{"compound": "Sc2SiTe", "space_group": "#166", "system": "+1% biaxial strain in the (10-10) plane", "method": "PET-OMat-S (machine-learned potential)", "lowest Γ-point phonon frequency excluding acoustic modes (imaginary reported as negative) [cm^-1]": 126.9}
{"compound": "HfIn6Sc4Ti", "space_group": "#139", "system": "+2.25% biaxial strain in the (001) plane, other dimensions held", "method": "PET-OMat-S (machine-learned potential)", "remark": "without LO-TO splitting", "highest optical phonon frequency at Γ [cm^-1]": 218}